DFT results

formula & space group & system & method & remark & result \\
\hline
ScGeInTe4 & - & two-dimensional (2D) nanosheet & PBE+D2 & doubtful & work function 5.01 eV \\
CsKSnCl6 & F-43m & -1.6% uniaxial strain along [001] & PBE & - & density 2.889 g/cm³; mean distance to the nearest neighbour 2.748 Å; shortest distance from Sn to its first shell of neighbours 2.470 Å; longest distance from Sn to its first shell of neighbours 2.479 Å; mean transverse strain 0.546 % \\